With rev-vdW-DF2, we obtain for subsurface F_i in NiAl(100) (Al termination) (1.5 F atoms/nm², most stable site 2.15 to 4.3 Å deep) (remark: this method missed its lab check on pure metals) a ΔE relative to on-surface F of 4.80 eV.